First-principles data

Crystal & Case & Functional & Remark & Energy of the transition state relative to the gas-phase reactant [eV] \\
\hline
the reaction CH3CH2OH* → CH3CH2O* + H* on Ru(0001) precovered with 1.3 cod per nm² & 1.59 nm² cell, cod: 1,5-cyclooctadiene & RPBE//rev-vdW-DF2 & any barrier to entering the layer is left out & 0.89 \\
bond-breaking step HCOOH* → CHOH* + oxygen adatom on molybdenum (110) with a preadsorbed C$_{6}$H$_{6}$ density of 1.7 nm⁻² & in-plane cell area 1.75 nm² & optB88-vdW//rev-vdW-DF2 & the same calculation in rev-vdW-DF2 missed its lab check on clean surfaces' barriers; the barrier may be too high, as the path starts above the reactants' lowest state; any barrier to entering the layer is left out & -1.26 \\